Calculations on a Ga-site vacancy close to the Al2O3/In0.5Ga0.5As(110) interface (9.1 Å deep in In0.5Ga0.5As at the lower interface 2, In0.5Ga0.5As(110)/Al2O3, 4 As neighbours) with HSE06 hybrid DFT (remark: one site in one model; the defect moves or rebonds away from this site; this method missed its lab check) yield an isotropic hyperfine coupling constant A_iso of the 115In nucleus with the most spin density, charge state +2 of 1006.7 MHz. With HSE06 hybrid DFT, we obtain for interstitial H close to the interface of HfO2 on the In-terminated (001) surface of InP (4.5 Å into the InP from interface 2, the lower cation-terminated (001) face of InP against HfO2, bonded to 1 H at charge +1, bonded to 1 In at charge -1) (remark: one site in one model; this method missed its lab check) an isotropic hyperfine coupling constant A_iso of the 115In nucleus with the most spin density, charge state 0 of 4385.9 MHz.